Simulation summary

* ZnPbSn2P3Sb (P1), -0.5% biaxial strain in the (100) plane: GAM lowest optical phonon at the zone centre (negative if imaginary) 54.05 cm⁻¹
* Sn2O3 (R-3), +1.2% biaxial strain in the (0001) plane: r2SCAN+rVV10 lowest optical phonon at the zone centre (negative if imaginary) 115.6 cm⁻¹